DFT results

PBE0@PBE run on ordered Hf0.5Zr0.5GeO4 (space group I-4) finished: theoretical band gap = 6.55 eV